Crystal & Symmetry & System & Theory & Remark & Threshold defect concentration (lowering the lattice thermal conductivity at 300 K by 10%) [cm⁻³] \\
\hline
bixbyite In2O3 & Ia-3 & Pt_In defect, S6-symmetric In site, q = +2, 1 unpaired electron(s), no free-carrier scattering & HSE06 (partly with r2SCAN force constants) + T-matrix and Boltzmann transport & the same calculation in r2SCAN missed its lab check on dopants that give free carriers; the defect's scattering is probably a little low; leaves out scattering by the defect's spin or reorientation & 1.1e+20 \\